Simulation summary

When Bi2OS2 in P4/nmm is calculated with r2SCAN+rVV10, the highest hole effective mass in any crystal direction is 15.72 mₑ, the splitting between the top two valence bands at the VBM is 0.14 eV, the minimum interband spacing to the next-higher band over near-edge electron states is 0.00 eV, the minimum splitting between the top two valence bands near the VBM is 0.00 eV and the larger of the average electron and hole effective masses is 0.25 mₑ.

We ran r2SCAN+rVV10 on LiBa2CuAs2 in P-6m2 and found that its highest hole effective mass in any crystal direction is 13.86 mₑ, its density of states effective mass of holes m_dh is 0.85 mₑ, its splitting between the top two valence bands at the VBM is 0.00 eV, its minimum splitting between the top two valence bands near the VBM is 0.00 eV, its contrast in directionality between electrons and holes is 1.6 and its larger of the average electron and hole effective masses is 1.51 mₑ.

When Rb2PbO3 in Cmc21, orthorhombic is calculated with a calculation of effective masses (r2SCAN on HSE06's structure, without spin-orbit coupling) (remark: or more), the highest hole effective mass in any crystal direction is 50 mₑ.

When Rb2SnI2Br4 in I4/m, tetragonal is calculated with r2SCAN+rVV10, the highest hole effective mass in any crystal direction is 2.79 mₑ, the splitting between the top two valence bands at the VBM is 0.00 eV, the minimum interband spacing to the next-higher band over near-edge electron states is 3.74 eV, the minimum splitting between the top two valence bands near the VBM is 0.00 eV, the absolute CBM offset between spin channels is 0.00 eV and the depth of the highest opposite-spin valence state below the valence band maximum is 0.00 eV.

When Cs2RhH5 in P4/mmm, tetragonal is calculated with r2SCAN (remark: or more), the highest hole effective mass in any crystal direction is 50 mₑ.

When Ga2GeO5 in C2/c, monoclinic is calculated with r2SCAN, the highest hole effective mass in any crystal direction is 4.12 mₑ, the splitting between the top two valence bands at the VBM is 0.30 eV, the minimum interband spacing to the next-higher band over near-edge electron states is 3.74 eV and the minimum splitting between the top two valence bands near the VBM is 0.01 eV.

When Ag2Se in Pbcm, orthorhombic is calculated with r2SCAN, the highest hole effective mass in any crystal direction is 1.38 mₑ, the splitting between the top two valence bands at the VBM is 0.64 eV, the minimum interband spacing to the next-higher band over near-edge electron states is 0.16 eV, the minimum splitting between the top two valence bands near the VBM is 0.00 eV and the larger of the average electron and hole effective masses is 0.85 mₑ. Experimentally, Ag2Se (P212121) has a hole mass of 0.54 m_e.

We ran r2SCAN+rVV10 on Tl2SnCl6 in Fm-3m, cubic and found that its highest hole effective mass in any crystal direction is 1.53 mₑ, its splitting between the top two valence bands at the VBM is 0.02 eV, its minimum interband spacing to the next-higher band over near-edge electron states is 4.01 eV, its minimum splitting between the top two valence bands near the VBM is 0.00 eV, its larger of the average electron and hole effective masses is 1.53 mₑ and its ⟨m*⟩(heavier carrier)/⟨m*⟩(lighter carrier) is 3.39.

We ran r2SCAN+rVV10 on AgZn2InTe4 in I-42m, tetragonal and found that its highest hole effective mass in any crystal direction is 0.54 mₑ, its splitting between the top two valence bands at the VBM is 0.00 eV, its minimum interband spacing to the next-higher band over near-edge electron states is 1.19 eV, its minimum splitting between the top two valence bands near the VBM is 0.00 eV, its absolute CBM offset between spin channels is 0.00 eV and its depth of the highest opposite-spin valence state below the valence band maximum is 0.00 eV.

We ran r2SCAN+rVV10 on SnP2S6 in R3 and found that its highest hole effective mass in any crystal direction is 48.664 mₑ and its splitting between the top two valence bands at the VBM is 0.12 eV.

When LiMg4Sb3 in R-3m, rhombohedral is calculated with r2SCAN+rVV10, the highest hole effective mass in any crystal direction is 1.36 mₑ, the splitting between the top two valence bands at the VBM is 0.31 eV, the minimum interband spacing to the next-higher band over near-edge electron states is 0.00 eV, the minimum splitting between the top two valence bands near the VBM is 0.22 eV and the complexity factor N_v*K* for electrons is 7.4.

When PbSnS2 in Pmc21 is calculated with r2SCAN+rVV10, the highest hole effective mass in any crystal direction is 1.30 mₑ, the splitting between the top two valence bands at the VBM is 0.52 eV, the minimum interband spacing to the next-higher band over near-edge electron states is 0.69 eV, the minimum splitting between the top two valence bands near the VBM is 0.19 eV and the electron effective mass averaged in the layer plane is 0.20 mₑ.

When CaPbS2 in I41/amd, tetragonal is calculated with r2SCAN, the highest hole effective mass in any crystal direction is 6.73 mₑ, the splitting between the top two valence bands at the VBM is 0.19 eV, the minimum interband spacing to the next-higher band over near-edge electron states is 0.00 eV, the minimum splitting between the top two valence bands near the VBM is 0.00 eV and the average effective mass of the heavier carrier (r2SCAN) is 0.28 mₑ.

We ran r2SCAN on Se2S in C2, monoclinic and found that its highest hole effective mass in any crystal direction is 0.68 mₑ, its splitting between the top two valence bands at the VBM is 1.31 eV, its minimum interband spacing to the next-higher band over near-edge electron states is 1.50 eV and its minimum splitting between the top two valence bands near the VBM is 0.16 eV.

We ran r2SCAN on MgSn(BO3)2 in R-3, rhombohedral and found that its highest hole effective mass in any crystal direction is 12.06 mₑ, its splitting between the top two valence bands at the VBM is 0.19 eV, its smallest vertical energy difference between the electron band and the next band near the CB edge is 2.70 eV and its minimum splitting between the top two valence bands near the VBM is 0.00 eV.

When Mg2GaSbO6 in R3, rhombohedral is calculated with r2SCAN, the highest hole effective mass in any crystal direction is 3.75 mₑ, the splitting between the top two valence bands at the VBM is 0.17 eV, the minimum interband spacing to the next-higher band over near-edge electron states is 4.39 eV and the minimum splitting between the top two valence bands near the VBM is 0.03 eV.